Crystal & Space group & System & Functional & Remark & Result \\
\hline
gas-phase reaction V(tBu)Cl3 → VCl3 + tBu & - & - & CCSD(T)//PBE0-D3(BJ) & the program warned about an electronic state & ΔH_diss(298 K) of the bond 201.1 kJ/mol \\
fifth transition state in the aqueous cleavage of the Hf-N bond of Hf(NH2)3-NHHf(NH2)3 (a cluster model of a nitrogen-rich nitride of Hf) by H3PO4 & - & 3 further explicit waters, etchant at 1 mol/L, a path on which the metal first binds the new group; at this point: Hf-N breaks & ωB97M-V/SMD//B3LYP-D4 & - & Wiberg bond order (WBO) of the hafnium–nitrogen bond to the leaving group 0.05; IAO charge on the central Hf atom 1.66 e; IAO charge on the leaving N -0.95 e \\
aminated monoclinic HfO2(001), with 3.8 bridging NH2 and 3.8 bridging OH per nm² & - & inhibitor layer of butanethiol (bound by BuSH + NH2* → C4H9S* + NH3), 1.06 nm² cell & r2SCAN+rVV10 & this method missed its lab check on layers' densities and losses; the slab has a lower form & number of molecules per unit area at saturation (until sites run out or further molecules gain over 0.5 eV less than the first) 3.8 molecules per nm² \\
the reaction Mo((CH3)3CN)2(N(CH3)2)2(g) + 2 NH3(g) → Mo(s) + 3 HN(CH3)2(g) + 3 CH3NCH2(g) & - & - & r2SCAN+rVV10//rev-vdW-DF2 & this method missed its lab check, putting depositions too far uphill & reaction energy without zero-point or thermal corrections 4.81 eV; Gibbs reaction energy at 200 °C, all gases at 1 bar each 2.18 eV; Gibbs reaction energy at 300 °C, all gases at 1 bar each 1.69 eV; Gibbs reaction energy at 400 °C, all gases at 1 bar each 1.20 eV \\
gas-phase dissociative electron attachment e⁻ + ZnEtBr → ZnEt + Br⁻ & - & - & CCSD(T)//ωB97X-D3(BJ) & not checked against measurements & minimum energy thermochemically required for the reaction at 0 K 0.87 eV \\
gas-phase reaction Al(C2H5)2(CH3O) → AlH(C2H5)2 + HCHO & - & - & r2SCAN+rVV10//PBE0-D3(BJ) & not checked against measurements & molar enthalpy of reaction at 298 K 235.9 kJ/mol \\
RuF₅* + Zn* → RuF₄* + ZnF* on Ru(0001) & - & - & RPBE//rev-vdW-DF2 & the saddle is only one stage's, and another may be higher; DFT didn't follow the whole path & energy barrier measured from the isolated adsorbed reactants 0.03 eV \\
rhombohedral lanthanum aluminate & - & H interstitial (Hᵢ), lowest-energy structure taken separately for each charge & HSE06 hybrid DFT & rough, as the host's stress is far from linear; not checked against measurements & lowest principal value of the elastic dipole tensor for q = -1, E_F = E_VBM (positive = expansive) -3.7 eV; intermediate principal value of the elastic dipole tensor (positive = expansive) for charge state -1, Fermi level at the VBM 12.9 eV; highest elastic dipole principal value for the defect with charge -1, Fermi level at the top of the valence band (expansion positive) 15.0 eV \\
4H-SiC & P63mc & Ti on Si's site next to a vacancy of Si, 4H polytype, charge -2, spin 1, on the hexagonal site of Si and the quasi-cubic site of Si, about Cs symmetry, nucleus: C with 3 Si at 1.83 Å, with the most spin, mean of 2 alike & PBEsol on HSE06 geometries & - & ¹³C Fermi contact term a 49.0 MHz; dipolar part of the ¹³C hyperfine interaction, (A∥ − A_iso)/2 20.6 MHz; atomic spin population (Voronoi partitioning) 0.482 electrons \\
amorphous InGaZnO₄ with a low mass density of 5.53 g cm⁻³ & - & O atom (bonded to 2 Ga and 1 Zn; 3.00 Å from the defect) at an O vacancy (charge +2; the missing O was bonded to 2 Ga and 3 Zn; nearest metals Zn at 2.1 Å, Ga at 2.2 Å, Zn at 2.4 Å, Zn at 2.4 Å and Ga at 2.8 Å) & LAK on r2SCAN geometries & such values missed their lab check; a learned potential made the glass; includes a lasting rearrangement of the glass & ¹⁷O NMR quadrupolar coupling parameter C_Q 4.30 MHz \\
alpha-Al2O3 & R-3c & Ag on Al's site, charge -2, Ag relaxed off the site, no free-carrier scattering, 1e20 defects/cm³, 300 K, relaxation-time approximation & PBEsol (partly with r2SCAN force constants) + T-matrix and Boltzmann transport & the same calculation in r2SCAN missed its lab check on dopants that give free carriers; the defect's scattering is probably a little low; may not be converged in the phonon mesh & frequency below which phonons contribute 50% of κ_L 5.1 THz; phonon MFP at 50% thermal conductivity accumulation 31 nm \\
zinc blende indium phosphide & - & Au on the In site (AuIn), neutral defect with 2 unpaired electrons, concentration 1 × 10²⁰ cm⁻³ & HSE06 (partly with r2SCAN force constants) + T-matrix and Boltzmann transport & the same calculation in r2SCAN missed its lab check; leaves out scattering by the defect's spin or reorientation; from a small supercell, whose images affect the defect strongly & lattice thermal conductivity reduction at 300 K 83 %; Δ(1/κ) at 300 K 70 m K/kW \\